DFT results

Al3TeSeS, isolated sheet / GGA-PBEsol / IP: 5.5 eV
PtSnS2Se2, isolated sheet / HSE / IP: 6.1 eV
GaSe, sheet / GGA-PBE / IP: 5.8 eV
ZrSSe, isolated sheet, using the SnSSe cell parameters / GGA-PBE (remark: doubtful) / IP: 6.0 eV
InS, isolated sheet / GGA-PBE / IP: 6.3 eV
MoWSe4, isolated sheet / GGA-PBEsol / IP: 5.2 eV
WTiMoS6, sheet, +1% uniaxial strain in its plane, at right angles to a shortest lattice vector / PW91 / IP: 6.2 eV
GaSbSeTe2, isolated sheet / vdW-DF (remark: doubtful) / IP: 5.0 eV
GeBiSbTe4, isolated sheet / HSE (remark: doubtful) / IP: 4.9 eV
MoSTe, sheet, +2% uniaxial strain along a shortest lattice vector, other dimensions held / HSE06@PBE (remark: doubtful) / IP: 6.0 eV
HfSSe, sheet / revTPSS / IP: 5.9 eV
ZnCa2Cl6, isolated sheet / PBE+D3(BJ) / IP: 7.9 eV
Pt2Hf2Se3S5, isolated sheet / HSE06@PBE / IP: 6.1 eV
Bi2MnTe4, isolated sheet / LDA+U / IP: 5.1 eV
Pt2TiSe3S3, isolated sheet, using the SnPt2Se3S3 cell parameters / HSEsol (remark: doubtful) / IP: 5.5 eV
LiBiBr4, sheet, +1% biaxial strain in its plane / HSE / IP: 7.6 eV
MoSe2, sheet / r2SCAN+rVV10 / IP: 5.6 eV
Sn3S4Se2, isolated sheet / GGA-PBEsol (remark: doubtful) / IP: 6.1 eV
ZrNBr, sheet / GGA-PBE / IP: 6.5 eV
PtTiS2Te2, isolated sheet, using the ZrPtS2Te2 cell parameters / r²SCAN (remark: doubtful) / IP: 4.9 eV
BiSbTe3, sheet, -0.5% biaxial strain in its plane / GGA-PBEsol / IP: 5.1 eV
W2S3Se, isolated sheet / HSE (remark: doubtful) / IP: 5.7 eV
Ga2SeS, sheet / MS2 (remark: doubtful) / IP: 6.2 eV
CaI2, isolated sheet / GGA-PBE / IP: 7.0 eV
MoS2, isolated sheet, +1% uniaxial strain along the shortest lattice vector / GGA-PBE / IP: 5.9 eV
LiBr, isolated sheet / HSE / IP: 8.2 eV
Ge2PtS3Se3, sheet, on the lattice of Sn2PtS3Se3 / r²SCAN (remark: doubtful) / IP: 6.2 eV
Bi2Te3, isolated sheet / WC / IP: 5.3 eV
SnSSe, isolated sheet, uniaxial strain of +1.5% in the sheet plane, transverse to the shortest primitive vector / r²SCAN (remark: doubtful) / IP: 6.7 eV
GeSb2Se2Te2, isolated sheet / GGA-PBE (remark: doubtful) / IP: 6.0 eV
NiClI, isolated sheet, +0.5% in-plane biaxial strain / vdW-DF2 (remark: doubtful) / IP: 6.7 eV
AlGaP2S6, sheet / GGA-PBEsol / IP: 5.1 eV